First-principles data

[r2SCAN] TiNbPt6 in P4/mmm: net magnetic moment μ = 0.0 μB/atom
[r2SCAN+U] Cs2NaCrO4 in P21: net magnetic moment μ = 0.1 μB/atom
[r2SCAN+rVV10] monoclinic EuYCl4 in C2/c, #15: net magnetic moment μ = 1.2 μB/atom
[r2SCAN+U] trigonal RbCaPuCl6 in P-31c, #163: net magnetic moment μ = 0.6 μB/atom
[r2SCAN+rVV10] monoclinic NpSbSe4 in C2/m, #12: net magnetic moment μ = 0.0 μB/atom
[r2SCAN+rVV10] rhombohedral Ba3CeScS6 in R-3c, #167: net magnetic moment μ = 0.0 μB/atom
[r2SCAN] Ta5FeRu4 in P4/mmm: net magnetic moment μ = 0.1 μB/atom
[r2SCAN] tetragonal LiZr2Cd5 in I4/mmm, #139: net magnetic moment μ = 0.0 μB/atom
[r2SCAN+rVV10] monoclinic La12Co5Ru in C2/m, #12: net magnetic moment μ = 0.0 μB/atom
[r2SCAN] tetragonal Ti3Co2Al in P4/mmm, #123: net magnetic moment μ = 0.5 μB/atom
[r2SCAN] tetragonal Ta4MnCo in I422, #97: net magnetic moment μ = 0.3 μB/atom
[r2SCAN] Ba3La in P-6m2: net magnetic moment μ = 0.0 μB/atom
[r2SCAN] tetragonal Ti5CoGa4 in P4/mmm, #123: net magnetic moment μ = 0.0 μB/atom
[r2SCAN+U] monoclinic Ag2CuMnO4 in P2/m, #10: net magnetic moment μ = 0.0 μB/atom
[r2SCAN] CeAg2In Heusler compound: net magnetic moment μ = 0.0 μB/atom
[r2SCAN+rVV10] trigonal Nb3I7Cl in P3m1, #156: net magnetic moment μ = 0.0 μB/atom
[r2SCAN+rVV10] orthorhombic RbPdPaTe3 in Cmcm, #63: net magnetic moment μ = 0.0 μB/atom
[r2SCAN+U] tetragonal SrCd2MnF8 in I-4, #82: net magnetic moment μ = 0.4 μB/atom
[r2SCAN] monoclinic TcO2: net magnetic moment μ = 0.0 μB/atom
[r2SCAN] triclinic MnCu7Zn4 in P-1, #2: net magnetic moment μ = 0.0 μB/atom
[r2SCAN] tetragonal CaLa14Mg in P4/mmm, #123: net magnetic moment μ = 0.0 μB/atom
[r2SCAN] tetragonal Sc5Co4Al in P4/mmm, #123: net magnetic moment μ = 0.0 μB/atom
[r2SCAN+U] LiFe2F6 in P42nm: net magnetic moment μ = 0.0 μB/atom
[r2SCAN] rhombohedral YSc2S2 in R-3m, #166: net magnetic moment μ = 0.2 μB/atom